First-principles data

Compound & Symmetry & System & Theory & Theoretical VBM–CBM gap [eV] & measured \\
\hline
Ag(BF4)F & I-4, No. 82 & - & HSE06 & 2.89 & - \\
RbAlF4 (rubidium tetrafluoroaluminate) & P4/mmm, No. 123 & - & HSE06 & 9.28 & - \\
Rb2BaOsO6 & R-3, No. 148 & - & HSE06 & 2.22 & - \\
HfZrI6 & Pmm2 & - & HSE06 & 0.19 & - \\
Y5S7 & C2/m, No. 12 & - & r2SCAN & 0.00 & - \\
Zr2BiAs & P63/mmc, No. 194 & - & HSE06 & 0.00 & - \\
K2Sr(SO4)2 (potassium strontium sulfate) & R-3m, No. 166 & - & HSE06 & 8.05 & - \\
KSrBi & P4/nmm, No. 129 & - & r2SCAN & 1.13 & - \\
BaSr5O6 & Cmmm, No. 65 & - & HSE06 & 4.03 & - \\
Mn5FeP3 & Ama2, No. 40 & non-spin-polarized & PBE & 0.00 & - \\
Lu2MoO4(SeO3)2 & P-1, No. 2 & - & DD-RSH-CAM with spin-orbit coupling & 5.54 & - \\
ordered Ta0.5Nb0.5HSe2 & P-6m2, No. 187 & - & HSE06 & 2.06 & - \\
W2CoBeSi2 & Ama2, No. 40 & - & r2SCAN & 0.00 & - \\
defect chalcopyrite cadmium gallium telluride & - & - & r2SCANh & 2.11 & - \\
CsReF8 (cesium octafluororhenate(VII)) & P4/nmm, No. 129 & - & r2SCAN & 2.26 & - \\
BaAg2TiSe4 & Ama2, No. 40 & - & HSE06 & 1.86 & - \\
BeTe & P42/mnm & - & HSE06 & 2.67 & BeTe (zinc blende, F-43m): band gap 2.8 eV (300 K, indirect, optical reflection) \\
chalcopyrite BeCN2 & I-42d & - & HSE06 & 5.18 & - \\
Ba3Bi2Te2S4 & R-3m & - & r2SCAN+rVV10 & 0.93 & - \\
NaCuBe2As2 & P-3m1 & - & HSEsol & 1.18 & - \\
K2PbO3 (potassium plumbate) & Cmc21, No. 36 & - & r2SCAN & 1.83 & - \\
Re5Co3H & P3m1, No. 156 & - & r2SCAN & 0.00 & - \\
LiScZrO4 & P4322 & - & HSE06 & 5.32 & - \\
Mn3Sb2Te2 & C2/m, No. 12 & - & PBE & 0.00 & - \\
K3La3Te2S4 & P-3m1, No. 164 & - & HSE06 & 2.15 & - \\
Rb2MnBr4 & I4/mmm, No. 139 & - & HSE06 & 4.57 & - \\
CuMnInTe3 & Cc, No. 9 & - & r2SCAN & 1.07 & - \\
B2C & Cm, No. 8 & - & HSE06 & 3.51 & - \\
Cs2PdAu2(CN)4 & P-1 & - & r2SCANh & 2.92 & - \\
ScMoF6 & Fm-3m, No. 225 & - & r2SCAN+U & 4.14 & - \\
Zr2Cl & R-3m, No. 166 & - & r2SCAN+rVV10 & 0.00 & - \\
Na3TlInGa & Imm2, No. 44 & - & r2SCAN & 0.00 & - \\